Computed values

[r2SCAN+D3(BJ)] yttrium rhodium carbide YRh₃C (Pm-3m, cubic), +1.5% uniaxial strain along [111]: lowest optical phonon frequency at Γ (imaginary shown as negative) = 94.46 cm-1
[MACE-MPA-0 (machine-learned potential)] platinum diarsenide (PtAs₂) (Pa-3, cubic): lowest optical phonon frequency at Γ (imaginary shown as negative) = 98.87 cm-1
[MACE-MPA-0 (machine-learned potential)] strontium aluminum niobate (Sr₂AlNbO₆) (P4/mmm, tetragonal): lowest optical phonon frequency at Γ (imaginary shown as negative) = 55.91 cm-1
[DFT-LDA] 2H-silicon: lowest optical phonon frequency at Γ (imaginary shown as negative) = 99.33 cm-1